crystal & symmetry & system & functional & result \\
\hline
In₃GaN₄ (indium gallium nitride) & P6₃mc & - & DFT-r2SCAN & density 6.75 g/cm³; energy above competing phases 21 meV/atom; cohesive energy 3.85 eV/atom \\
Ca₂La₂MgC₉ (calcium lanthanum magnesium carbide) & Pn3̄m & - & DFT-r2SCAN & volume 14.6 Å³/atom \\
Zn₂Rh₃O₈ (zinc rhodium oxide) & R3̄m & - & DFT-r2SCAN & magnetic moment 0.00 μB/atom \\
Mg2NiH4 & C2/c & (11-1) surface, slab: large & the study of adsorption in HSE06+D4 (starting from r2SCAN's structures) & adsorption energy of CO by HSE06+D4 -0.43 eV \\